First-principles data

Formula & Symmetry & Case & Functional & Remark & Result \\
\hline
ScZr$_4$In$_5$(101) surface & #123 & 9.3 Å slab & HSE06 & doubtful: it includes the strain energy of another functional's geometry & surface energy 1.6 J/m2 \\
Ba$_3$CaS$_4$ & #65 & - & r²SCAN & - & volume 31 Å³/atom \\
HfSe$_3$ & #11 & chromium-on-hafnium substitution, 1 of 8 replaced & PBEsol+DMFT & - & largest lasting moment of a d shell in the paramagnet 2.589 μB; largest instantaneous moment of a d shell 2.964 μB \\
MgMoPd$_6$ & #123 & copper-on-palladium substitution (next to 4 Mo and 8 Pd), 1 of 24 replaced & r²SCAN & doubtful & density of states within about 0.4 eV of the Fermi level 0.465 states/eV per atom; net spin moment of the cell 2.947 μB; largest spin moment on one atom 0.688 μB \\
Fe$_2$PtNi$_5$ & #160 & - & r²SCAN+rVV10 & - & density of states within about 0.4 eV of the Fermi level 0.972 states/eV per atom; spin polarisation near the Fermi level -69.97 %; largest spin moment on one atom 3.038 μB \\
Ba$_5$Sr$_2$Ca$_5$ & #12 & - & HSE06 & - & density of states within about 0.4 eV of the Fermi level 1.218 states/eV per atom \\
Ti$_8$Si(100) surface & #139 & 8.6 Å slab & r²SCAN & - & density of states within about 0.2 eV of the Fermi level 1.130 states/eV per atom \\
GeSiO$_4$ & #17 & neutral vacancy on the oxygen sublattice (next to 2 Si), 24-atom supercell, referenced to the pure elements & r²SCAN & - & formation energy 5.7 eV \\
Hf$_4$RhAu & #123 & neutral antisite hafnium on the rhodium sublattice, periodic cell with 24 atoms & mBEEF & - & density of states within about 0.4 eV of the Fermi level 0.819 states/eV per atom \\
Cs$_2$OsO$_2$Cl$_4$(100) surface & #139 & 3.6 Å slab & r²SCAN & - & electron affinity 3.9 eV \\
Y$_2$In$_4$O$_9$ & #8 & - & TM & doubtful: it includes the strain energy of another functional's geometry & formation energy -2.3 eV/atom \\
HfZr$_2$PtTe$_8$ & #156 & - & HSE06+D3(BJ) & - & density of states within about 0.4 eV of the Fermi level 0.187 states/eV per atom \\
Li$_4$AlGa$_3$Se$_8$ & #119 & - & HSE06 & - & formation energy -1.1 eV/atom \\
Sc2N & R-3m & neutral N vacancy (site 2 of 2), 24-atom cell, N-rich & WC & doubtful: it includes the strain energy of another functional's geometry & formation energy 5.2 eV \\
ZrPt2Se5Te & Cm & sheet, 1 layer & optB88-vdW & - & calculated band gap 0.8 eV \\
La$_2$RhGe & #38 & neutral vacancy on the rhodium sublattice, periodic cell with 24 atoms & r²SCAN & - & mean outward shift of the defect site's first shell of neighbours 0.105 Å; largest shift of a host atom 0.251 Å \\